DFT results

Crystal  Symmetry  System  Method  Remark  Mean carrier speed at the Fermi energy [10⁵ m/s]
Ti2CrAg  P4/mmm  on the lattice of Zr2CrAg  PBEsol  doubtful  2.588